DFT results

- Rb₃KIn₄As₄H₄ (space group No. 160): HSE06 V/N 26.4 A^3/atom